With PBEsol with ACBN0's U's, we obtain for Ni2Mn3O8 (C2/m) a mean U of the most electronegative anion's p shell by ACBN0 of 5.5 eV.